DFT results

When orthorhombic zinc germanium nitride is calculated with derived from a search for surface states (r²SCAN) (remark: may differ on a face or cut of like energy), the semilocal Eg(surface)/Eg(bulk) is 90 %.
When Cu2BeSiSe4 (I-4) is calculated with derived from a search for surface states (r²SCAN) (remark: a learned potential puts a cut that couldn't be used 0.06 J/m² lower), the semilocal Eg(surface)/Eg(bulk) is 6 %.
We ran derived from a search for surface states (r²SCAN) on SrGa4O7 (P63/m) (remark: may differ on a face or cut of like energy) and found that its semilocal Eg(surface)/Eg(bulk) is 92 %.
We ran derived from a search for surface states (r²SCAN) on inverse spinel magnesium orthotitanate (Imma) (remark: may differ on a face or cut of like energy) and found that its semilocal Eg(surface)/Eg(bulk) is 76 %.
When Al2Ge2O7 (Fdd2) is calculated with derived from a search for surface states (r²SCAN), the semilocal Eg(surface)/Eg(bulk) is 90 %.
We ran derived from a search for surface states (r²SCAN+rVV10) on hexagonal MgSrSbCl (P63mc) and found that its semilocal Eg(surface)/Eg(bulk) is 99 %.
We ran derived from a search for surface states (r²SCAN) on MgSiP2 (Pna21) (remark: may differ on a face or cut of like energy) and found that its semilocal Eg(surface)/Eg(bulk) is 85 %.
When YAuO2 (R-3m) is calculated with derived from a search for surface states (r²SCAN), the semilocal Eg(surface)/Eg(bulk) is 99 %.